Na4MgTe2Br2 [I4/mmm] by DFT (PBE) (remark: doubtful) → direction-averaged optical dielectric constant 4.966
cubic Cu3N, neutral copper vacancy, 32-atom simulation cell, N-rich chemical potentials by DFT (PBEsol) → formation enthalpy 0.8 eV
MoSTe [P-3m1], two-dimensional crystal, 2L by HSE06@PBE → VBM depth below vacuum 6.0 eV
Cd6S3TeSe2 [P31m] by PET-OMat-S+D3(BJ) (machine-learned potential) → S-wave velocity of the polycrystalline material 1.613 km/s, elastic-constant Debye temperature T_D 178.9 K
Ga2AsSb [R3m], neutral Sb-on-Ga antisite (next to 4 As), 32-atom cell by DFT-LDA (remark: doubtful) → near-Fermi-level density of states (DOS, window half-width ≈ 0.4 eV) 0.119 states/eV per atom
BiSbSe2Te [C2/m] by optB86b-vdW (remark: doubtful: the gap is so narrow that the bands may be inverted) → effective mass of electrons 0.10 m₀
(10-10)-oriented Pb2CdS2Se surface [P-3m1], 10.7 Å thick by DFT (PBEsol) → average nearest-neighbor distance 2.707 angstrom, film thickness (nucleus to nucleus) 9.157 angstrom, minimum interatomic distance 2.532 angstrom
(0001)-oriented hexagonal Gd2O3 surface, 5.8 Å thick by LDA+U → net magnetic moment μ 2.8 μB/atom
(10-10)-oriented wurtzite AlSb surface [P6_3mc], 7.5 Å thick by SCAN → VBM depth below vacuum 5.1 eV [observed: AlSb (phase not stated): ionisation energy 5.22 eV (photothreshold)]
hexagonal Na3P, silicon incorporated on the phosphorus sublattice, 1-in-6 replacement by DFT (PBEsol) → net spin magnetic moment per cell 1 μ_B, highest spin moment of any atom 0.158 μ_B
(100)-oriented LiP5 surface [Pna2_1], 5.2 Å thick by DFT-LDA → VBM depth below vacuum 4.8 eV
KScBr4 [Cmmm], (010) surface, 5.3 Å film by MACE-MPA-0 (machine-learned potential) → surface formation energy 0.0 J/m2
(11-20)-oriented ZnSiN2 surface [R-3m], 5.7 Å thick by DFT (PBE) → VBM depth below vacuum 5.4 eV
PdSeS [Pca21], (010) surface, 17.6 Å film by DFT (r2SCAN) → surface formation energy 0.6 J/m2
InGaAlAs3 [P3m1] by revPBE → softest optical mode frequency at q = 0 (negative if unstable) 45.80 cm^-1
(100)-oriented Hf4CN2 surface [I-4m2], 9.0 Å thick by DFT (PBEsol) → average nearest-neighbor distance 2.194 angstrom, film thickness (nucleus to nucleus) 7.067 angstrom, minimum interatomic distance 2.122 angstrom